DFT results

compound; symmetry; method; result
Sb2ScTi3; I4mm, no. 107; r²SCAN; local magnetic moment on Sc 0.04 μB
F6H6LiO2Ti; C2/m, no. 12; r²SCAN+U+rVV10; local magnetic moment on Ti 0.70 μB
BaLa5Zn4; P4/mmm, no. 123; r²SCAN; local magnetic moment on Ba 0.19 μB
Ce3Cs4Se8U; R-3m, no. 166; r²SCAN+rVV10; "local magnetic moment on Ce 1.03 μB; local magnetic moment on U 2.70 μB"
CsPaSe2; P21/m; r²SCAN+rVV10; local magnetic moment on Pa 1.33 μB
Cr3Fe2N; P41212; r²SCAN; "local magnetic moment on Fe 2.55 μB; local magnetic moment on N 0.10 μB"
RaAm(PO4)2; C2/c; r²SCAN; local magnetic moment on Am 4.81 μB
ordered Ti3In0.75Al0.25; P4/mmm, no. 123; r²SCAN; local magnetic moment on Al -0.05 μB
TlFe2PdBr8; Cm; r²SCAN+U+rVV10; local magnetic moment on Pd -0.99 μB
AgC4Cd3O12; C2, no. 5; r²SCAN; local magnetic moment on Ag 0.28 μB
MnNi2Te3; C2/m, no. 12; r²SCAN; local magnetic moment on Mn 3.90 μB
Ba2Cl8MnTl; P-1, no. 2; r²SCAN+U+rVV10; local magnetic moment on Mn 3.78 μB
hexagonal Ba3Ir2O9Y; -; r²SCAN; local magnetic moment on Ir 0.17 μB
FePtAl2; P4/mmm; r²SCAN; "local magnetic moment on Fe 2.25 μB; local magnetic moment on Al -0.05 μB"
Ba3CrPu2O9; P3m1; r²SCAN+U; local magnetic moment on Cr -2.43 μB
NiPdPtAl; I-4m2; r²SCAN; local magnetic moment on Ni 0.59 μB
Cm(CO3)2; Cc, no. 9; r²SCAN; site-projected magnetic moment of curium 6.37 μB
LaMg3Co8; R3m; r²SCAN; local magnetic moment on La -0.25 μB
K3S6UY2; C2/m, no. 12; r²SCAN+rVV10; local magnetic moment on U 2.60 μB
CrGaMn6N2; P4/mmm, no. 123; r²SCAN; "local magnetic moment on Cr -3.75 μB; local magnetic moment on Ga -0.10 μB; local magnetic moment on N -0.05 μB"
HfFeAl; Imma; r²SCAN; "local magnetic moment on Hf -0.42 μB; local magnetic moment on Fe 2.31 μB; local magnetic moment on Al -0.04 μB"
LaMgSn; Pnma, no. 62; r²SCAN; "local magnetic moment on La 0.29 μB; local magnetic moment on Mg 0.04 μB; local magnetic moment on Sn -0.04 μB"
CaAc2NpO6; P21/c; r²SCAN+U; local magnetic moment on Np 2.60 μB
Ni4Pt3Zn; C2, no. 5; r²SCAN; local magnetic moment on Zn -0.03 μB
Bi2LaMg; P4/nmm, no. 129; r²SCAN+rVV10; local magnetic moment on La 0.13 μB
F4Fe; P212121, no. 19; r²SCAN+U; local magnetic moment on Fe 3.21 μB
Ca2Ni17; R-3m, no. 166; r²SCAN; local magnetic moment on Ca -0.07 μB
Co5PdSe8; F-43m; r²SCAN; local magnetic moment on Pd -0.15 μB
Rh2ScSn; Fm-3m, no. 225; r²SCAN; local magnetic moment on Rh 0.35 μB
CrNa3S8V3; R3m, no. 160; r²SCAN; "local magnetic moment on Cr 2.78 μB; local magnetic moment on V 1.58 μB"
Cs4CmO5; I4, no. 79; r²SCAN; site-projected magnetic moment of curium 4.69 μB
CrGeRuO6; P42nm; r²SCAN+U; "local magnetic moment on Cr 2.27 μB; local magnetic moment on Ru -1.45 μB"